First-principles data

Task: estimate the rev-vdW-DF2 result for Co/Si-terminated CoSi$_2$(110) with adsorbed CH$_3$N(CH$_3$)CH$_2$CH$_2$N.
Answer: net Bader charge of the adsorbate -1.37 e, ΔΦ upon adsorption (1 adsorbate per 1.21 nm²) -1.05 eV and maximum harmonic vibrational wavenumber of the adsorbate 3037 cm-1

Q: What does optB88-vdW on rev-vdW-DF2 geometries give for an ordered monolayer of the phosphonic acid C12H11O3P (R-PO(OH)2 → RPO3H* + ½ H2, R = biphenyl-4-yl) on bare (0001)-oriented cobalt surface (remark: not checked against measurements; a small difference, which magnifies errors)?
A: The energy change per molecule added on taking the packing density from 3.17 to 3.81 per nm² (negative if energy is released) is -2.0 eV and the energy change per molecule added on taking the packing density from 3.81 to 4.76 per nm² (negative if energy is released) is -2.5 eV.

Q: What does RPBE//r²SCAN+rVV10 give for the ligand transfer F* + Ga(NMe2)3 → NMe2* + GaF(NMe2)2, which hands NMe2 to a top In atom (originally bonded to 3 O and 3 F) on fluorinated bixbyite In2O3(111), with 3.4 F per nm² (1.78 nm² cell) (remark: not checked against measurements; its electronic state is in doubt; the product has a lower form)?
A: The reaction energy from the separated reactants to the separated products is 1.39 eV and the energy change on desorption of the gaseous product is 0.18 eV.

Q: What does harmonic transition-state theory on optB88-vdW//rev-vdW-DF2 give for the reaction SiH$_3$CH$_3$* → CH$_3$* + SiH$_3$* on the Co/Si termination of CoSi(100) precovered by Cp at 1.9 per nm² (slab cell with a surface area of 1.56 nm²) (remark: the same calculation in rev-vdW-DF2 missed its lab check on clean surfaces' barriers; it may split as it lands)?
A: The log10 k$_f$(200 °C) in s⁻¹ is 0.5, the log10 k$_f$(300 °C) in s⁻¹ is 2.5 and the log10 k$_f$(400 °C) in s⁻¹ is 3.9.

Task: estimate the r²SCAN+rVV10 result for the band of the skeletal bend at Zr bonded to six O (mixed with the skeletal bend at Zr bonded to seven O; symmetric Hf-O stretch of O bonded to Hf and two Zr; one mode per cell) at the reacting site after the step O-H* + HfCl4 → O-HfCl3* + HCl on hydroxylated monoclinic ZrO2(001), with 7.5 bridging OH per nm² (1.1 nm² cell) (remark: not checked against measurements; the product may have lower forms).
Answer: IR intensity per cell with the field normal to the surface 94 km/mol

Task: estimate the r²SCAN+rVV10//rev-vdW-DF2 result for the elementary step Si$_3$H$_8$* ⟶ SiH$_3$SiH$_2$* + SiH$_3$* on TaSi$_2$(10-12) (Si termination) precovered with 7.9 CH$_3$O/nm² (slab cell with a surface area of 1.53 nm²) (remark: the same calculation in rev-vdW-DF2 missed its lab check on clean surfaces' barriers; the layer has a lower arrangement that the search missed; the surface itself rearranges; counts from the reactant's rearranged layer; the top may be too high, as its layer is in a higher form than the reactant's; the search may have missed a lower arrangement of the layer; may include a further rebuilding of the surface; getting through the layer probably has a higher barrier; only an estimate, as no saddle converged; it binds differently on the clean surface; the clean surface's value is doubtful).
Answer: transition-state energy relative to that on the clean surface, both referenced to the gas phase 2.44 eV

Q: What does RPBE on rescaled rev-vdW-DF2 geometries give for inward diffusion of Cl at the Al/Rh-terminated RhAl(110) surface (1.3 Cl atoms/nm², from its most stable site on the surface to that 2.15 to 4.3 Å deep) (remark: not checked against measurements; the saddle leads to a state with a displaced host atom)?
A: The ZPE-uncorrected overall barrier is 8.18 eV.

Task: estimate the HSE06 result for Al on Ga's site near the interface of amorphous SiO2 on β-Ga2O3(-201) (2.5 Å into the β-Ga2O3 from interface 1) (remark: one site in one model; a metastable level; includes a wider rearrangement of the stack; involves a charge at which the stack's own anions bond to each other; this method missed its lab check).
Answer: (+2/+1) trap energy level above the β-Ga$_2$O$_3$ valence band (E$_T$ − E$_V$) 1.47 eV